formula & space group & case & method & remark & result \\
\hline
FeCu2Al4 & I4/mmm & Ga substituting for Al, 1 in 20 & rev-vdW-DF2 & doubtful: it includes the strain energy of another functional's geometry & substitutional energy 0.3 eV \\
InTe & C2/m & - & PET-MAD-S 1.6+D3(BJ) (machine-learned potential) & - & polycrystalline shear modulus in the Voigt-Reuss-Hill approximation 12.92 GPa; Hill Young's modulus EH 33.10 GPa; ν_VRH 0.281 \\
NaF3 & R-3m & (11-20)-oriented surface, 5.6 Å film & vdW-DF2 & - & electron affinity χ 6.7 eV \\
Nb2Mn3Si & P63/mmc & - & PBEsol+DMFT & - & largest paramagnetic-state d-shell local moment at long times 1.113 μB; instantaneous d-shell moment (maximum over sites) 2.261 μB; quasiparticle mass enhancement 2.289 \\
La8Sb3As2S3 & C2/m & - & DFT (PBEsol) & - & atomic volume 29 Å3/atom \\
HfTiGe2Se8 & I-4 & - & r2SCAN meta-GGA & - & calculated density 6.253 g/cm^3; mean nearest-neighbor separation 2.474 angstrom; lattice constant a 6.215 angstrom; length of lattice vector c 13.80 angstrom; average nearest-neighbor distance around Hf (CN = 8) 2.784 angstrom; average nearest-neighbor distance around Ti (CN = 8) 2.739 angstrom \\
KNCO & R3m & substitutional Ge on the N site, 1 in 16 & PET-OMat-S (machine-learned potential) & - & substitutional energy 4.0 eV \\
Cs2KRbAs6 & Fmm2 & - & PET-MAD-S 1.6 (machine-learned potential) & - & atomic volume 37 Å3/atom \\